First-principles data

Boltzmann equation in r2SCAN gives Mg30CdZnO32 in P4/mmm a r2SCAN anisotropy ratio (max/min) of the lattice thermal conductivity κL at 300 K of 1.1, a lowest directional κL at 300 K (r2SCAN) of 20.5 W m-1 K-1, a r2SCAN average phonon linewidth-to-frequency ratio at 300 K of 1.0 % and a Tr(κL)/3 at 300 K from DFT (r2SCAN) and the Boltzmann transport equation of 21.23 W m-1 K-1.
Boltzmann equation in r2SCAN gives BaCaFeN2 in C2/m (remark: without scattering by spins) a r2SCAN anisotropy ratio (max/min) of the lattice thermal conductivity κL at 300 K of 1.6, a lowest directional κL at 300 K (r2SCAN) of 4.79 W m-1 K-1 and a Tr(κL)/3 at 300 K from DFT (r2SCAN) and the Boltzmann transport equation of 6.21 W m-1 K-1.